First-principles data

Crystal; Symmetry; Case; Theory; ⁶⁹Ga nuclear quadrupole coupling eQV_zz/h [MHz]; Site spin magnetisation (Voronoi-cell integration) [electrons]
GaN; -; Be at the Ga position, charge 0, spin 1/2, about C3v symmetry, nucleus: Ga with 4 N at 1.95 Å, 2.98 Å from the atom with the most spin; PBEsol on HSE06 geometries; 1.78; -0.002
beta-Ga2O3; C2/m; F on O's site next to Fe on Ga's site, charge +1, spin 5/2, on the O site with 3 Ga at a mean 1.91 Å and the Ga site with 6 O at a mean 2.00 Å, about C1 symmetry, nucleus: Ga with 4 O at 1.83 to 1.86 Å, 3.35 Å from the atom with the most spin; DD-PBE0 on HSE06 geometries; 15.5; 0.006